(110) SiO<sub>2</sub> surface (space group I-4), 18.8 Å slab by MACE-MPA-0 (machine-learned potential) (remark: doubtful) => surface energy 1.6 J/m^2 [experimental value: SiO2 (amorphous): mean surface energy = 0.259 J/m² (296 K, surface in air, HF solution calorimetry)]
Ta (space group Im-3m), (110) surface, 13.9 Å film by DFT-PBE => surface energy 2.3 J/m^2 [experimental value: Ta (Im-3m): mean surface energy = 2.5 J/m² (solid at melting point)]